DFT results

Y2Pd3RhGe4 in C222; r2SCAN+SOC; electronic density of states near the Fermi level (within about 0.4 eV) 0.477 states/eV per atom